Calculated properties

ordered In<sub>0.5</sub>Ga<sub>0.5</sub>Sb(110) slab (Pmn2<sub>1</sub>), 8.7 Å film / r2SCAN+SOC (remark: doubtful: it includes the strain energy of another functional's geometry) / surface energy γ 0.60 J m-2